{"formula": "WO(CH₃)Cl₃ on W(110)", "xc": "optB88-vdW//rev-vdW-DF2", "remark": "the same calculation in rev-vdW-DF2 missed its lab check; some starts fell apart, so it may be short-lived", "formation energy with W(s), CH₄(g), HCl(g), H₂O(g) and H₂(g) as reference species [eV]": -4.67}
{"formula": "O-precovered Ru(0001) (9.8 O per nm²) with adsorbed CH₃C(C)CHC(C)CH₃", "case": "lateral cell area: 1.02 nm²", "xc": "RPBE//rev-vdW-DF2", "remark": "the same calculation in rev-vdW-DF2 missed its lab check on clean surfaces", "E_form using CH₄ gas and H₂ gas as references [eV]": 8.51, "adsorption energy relative to that on the clean surface (positive = destabilized) [eV]": 1.37}
{"formula": "(0001) face of beta-Si₃N₄ bearing 6.0 NH₂ and 6.0 NH species per square nanometre", "case": "Hf atom (in C2H10HfN3; bonded to 3 N, and to 3 N of the surface) of the adsorbed product of the step N-Hf(NH2)(NMe2)2* + NH3 → N-Hf(NH2)2(NMe2)* + HNMe2 (earlier: Hf(NMe2)4 binds at N-H and loses NMe2 as HNMe2, then NH3 replaces the grafted group's NMe2 with NH2, releasing HNMe2), θ = 0.67 nm⁻²", "xc": "HSE06 ΔSCF on r2SCAN+rVV10 geometries", "remark": "not checked against measurements; the product may have lower forms; less sure for a transition metal in a compound", "shift of the Hf 4f7/2 core-electron binding energy (CEBE) from that of Hf bonded to 4 N in an isolated Hf(NMe2)4 molecule [eV]": -1.04}
{"formula": "wurtzite GaN", "case": "Ge_N defect, overall spin moment 0 μB when the defect charge is +5, 1 μB when it is +4, metastable arrangement when it is +5", "xc": "HSE06", "remark": "it has rearranged away from the named sites; the same atoms are lower as another defect; one charge is never the lowest (negative U); an unsure charge correction; one charge would lose its carrier to a band", "ΔQ in the one-dimensional configuration coordinate diagram (+5/+4) [amu^½ Å]": 2.54, "maximum atomic displacement between charge states +5 and +4 [Å]": 0.19}
{"formula": "amorphous In-Zn oxide (In:Zn = 2:1)", "case": "O atom (bonded to 1 In and 3 Zn at 2.00 to 2.20 Å), defect-free, quenched sample 2", "xc": "HSE06 on r2SCAN geometries", "remark": "such values missed their lab check; a learned potential made the glass", "¹⁷O QCC (C_Q) [MHz]": -3.02}
{"formula": "hydroxylated α-cristobalite SiO₂(101) (single silanols, 4.9 OH/nm²)", "case": "Hf atom (in Cl3H2HfO3Si; bonded to 3 O, and to 2 O of the surface) of the adsorbed product of the step Hf-O-H* + SiCl4 → Hf-O-SiCl3* + HCl (earlier: HfCl4 binds at O-H and loses Cl as HCl, then H2O replaces the grafted group's Cl with OH, releasing HCl (three times)), θ = 0.61 nm⁻²", "xc": "PBEsol ΔSCF on r2SCAN+rVV10 geometries", "remark": "not checked against measurements; the product may have lower forms; less sure for a transition metal in a compound", "E_B(Hf 4f7/2) − E_B(Hf 4f7/2 of Hf bonded to 4 Cl in gas-phase HfCl₄) [eV]": -1.28}
{"formula": "c-In₂O₃", "case": "N_O defect, Q = +3 e, N_unpaired = 2, off-site relaxation of N, free-carrier scattering omitted, N_defect = 1 x 10^20 cm^-3", "xc": "PBEsol (partly with r2SCAN force constants) + T-matrix and Boltzmann transport", "remark": "the same calculation in r2SCAN missed its lab check on dopants that give free carriers; the defect's scattering is probably a little low; leaves out scattering by the defect's spin or reorientation; rough, as an atom is too loosely held to be harmonic", "lattice thermal conductivity κ_L at 300 K for a boundary mean free path of 20 nm [W/(m·K)]": 2.92, "lattice thermal conductivity κ_L at 300 K for a boundary mean free path of 100 nm [W/(m·K)]": 4.09, "lattice thermal conductivity κ_L at 300 K for a boundary mean free path of 1000 nm [W/(m·K)]": 5.76}
{"formula": "amorphous InGaZnO4 (cooled at 270 K/ps)", "case": "O atom (bonded to 1 In, 1 Ga and 1 Zn; 3.80 Å from the defect) at an O vacancy holding one H (charge +1; as H on metal; the missing O was bonded to 2 In, 1 Ga and 1 Zn; nearest metals In at 2.0 Å, Zn at 2.2 Å, In at 2.8 Å, Ga at 3.3 Å and Ga at 3.5 Å)", "xc": "r2SCAN", "remark": "such values missed their lab check; a learned potential made the glass; includes a lasting rearrangement of the glass", "¹⁷O QCC (C_Q) [MHz]": 3.43, "EFG asymmetry parameter η": 0.44}